Computed values

formula	case	theory	remark	Fermi level, counted upwards from the conduction band minimum, at which the ion takes two electrons and parts into a neutral O vacancy and a distant ion (charge +1) [eV]
chlorine substituting for oxygen in amorphous InGaZnO<sub>4</sub> with a low density of 4.75 g/cm³	site-averaged	DFT-HSE06	a learned potential made the glass; not checked against measurements; the sites that gave a value needn't be typical	-0.07
substitutional Cl at the O site in a-InGaZnO with In:Ga:Zn = 3:2:1	3-fold O site, pre-defect distances 1.86/1.95 Å to Ga and 2.15 Å to In	DFT-HSE06	a learned potential made the glass; not checked against measurements; one site in one model; includes a lasting rearrangement of the glass	1.06